Simulation summary

1. PuIn (P4/mmm), (101) surface, 10.5 Å film: LDA near-Fermi-level density of states (DOS, window half-width ≈ 0.2 eV) 2.892 states/eV per atom, spin polarisation of the electronic states near the Fermi level 82.09 %, highest spin magnetic moment among all atomic sites 5.271 μB
2. InGa$_{3}$, slab cut parallel to the (100) plane, film thickness ca. 8 Å, Miller indices {110} in the underlying tetragonal lattice, Zn substitution at the outermost Ga positions: HSE06 (remark: doubtful) near-Fermi-level density of states (DOS, window half-width ≈ 0.2 eV) 0.344 states/eV per atom